Calculations on an I atom (bonded to Ti, and to 2 Rh of the surface) of intact adsorbed TiI4 on clean (111) surface of rhodium (coverage 1.01 × 10¹⁴ cm⁻²) with r2SCAN+rVV10 (remark: partly dissociated, with a bond stretched by over 18%; at best metastable, as a reacted form is lower) yield an I–Ti bond length of 2.93 Å, a shortest I–Rh bond length to the surface of 2.68 Å, a max. I-Rh bond length (adsorbate-substrate) of 2.75 Å and a height relative to the topmost heavy atom of the surface before adsorption of 2.4 Å.